Simulation summary

[DFT-r2SCAN] Cs2CaZn2S4 [C2/m], cell parameters taken from Cs2CaCd2S4: Θ_D (elastic) = 203.5 K
[DFT-PBEsol] CdFeC2O6 [R-3], no spin: volume = 10 Å^3/atom